Calculated properties

Q: What does PBEsol give for a (010)-oriented surface of monoclinic MgCd2SeTe2 in Cm (4.5 Å thick film)?
A: The surface energy is 0.27 J/m2.

Task: estimate the PBE result for a (100)-oriented surface of monoclinic Nb2W3Mo2 in C2/m (4.9 Å thick film) (remark: doubtful: it includes the strain energy of another functional's geometry).
Answer: surface energy 3.24 J/m2

Q: What does PBEsol give for the (100) surface of Sc2Se2Te in I-4m2 (8.2 Å film)?
A: The surface energy is 0.36 J/m2.

Q: What does PBE give for a (110)-oriented surface of zinc-blende cadmium oxide (9.1 Å thick film)?
A: The surface energy is 0.70 J/m2.
As measured, CdO (Fm-3m) has a mean surface energy of 0.5 J/m² (rough surface enthalpy from heat of dissolution of powder, heat of solution calorimetry).

Q: What does r²SCAN give for the (100) surface of Ti3CN2 in C2/m (13.5 Å film)?
A: The surface energy is 3.49 J/m2.

Task: estimate the PET-OMat-S (machine-learned potential) result for a (010)-oriented surface of monoclinic zirconia in P21/c (10.4 Å thick film).
Answer: surface energy 2.18 J/m2
When ZrO2 (monoclinic, P21/c) is measured, the mean surface energy is 2.9 J/m² (surface enthalpy, hydrated surface, averaged over facets, calorimetry on nanoparticles).

Q: What does PET-OMat-S (machine-learned potential) give for a (11-20)-oriented surface of rhombohedral NaCrSe2 in R-3m (3.7 Å thick film)?
A: The surface energy is 0.39 J/m2.

Task: estimate the PBE+D3(BJ) result for a (110)-oriented surface of fcc calcium in Fm-3m (17.4 Å thick film) (remark: doubtful: it includes the strain energy of another functional's geometry).
Answer: surface energy 0.67 J/m2

Task: estimate the MACE-MPA-0 (machine-learned potential) result for a (100)-oriented surface of orthorhombic RuNbO4 in Cmmm (9.7 Å thick film).
Answer: surface energy 0.93 J/m2

Task: estimate the PBE result for the (11-20) surface of MoRu in P-6m2 (4.2 Å film).
Answer: surface energy 2.62 J/m2

Task: estimate the LDA result for the (001) surface of wolframite-type ScTaO4 in P2/c (5.1 Å film) (remark: doubtful: it includes the strain energy of another functional's geometry).
Answer: surface energy 1.50 J/m2

Task: estimate the MACE-MPA-0 (machine-learned potential) result for a (100)-oriented surface of MnP-type palladium monogermanide (8.8 Å thick film).
Answer: surface energy 1.27 J/m2